Task: estimate the r2SCAN result for a Zn atom (bonded to 5 O; 3.88 Å from the defect) at interstitial H (charge -1; as H on metal; nearest metals Zn at 1.6 Å, Zn at 1.8 Å, In at 2.7 Å, In at 2.7 Å and Zn at 3.2 Å) in amorphous InGaZnO4 (a-InGaZnO4) (remark: not checked against measurements; a learned potential made the glass; usually not the lowest form at this charge; includes a lasting rearrangement of the glass; without the cell's charged background, about 0.2 eV higher per unit of positive charge; with the core hole its sign may differ).
Answer: initial-state ΔBE(Zn 1s) vs. the Zn mean in the defect-free film -0.22 eV and Zn 1s binding energy shift without final-state effects, relative to the same atom in the absence of the defect -0.06 eV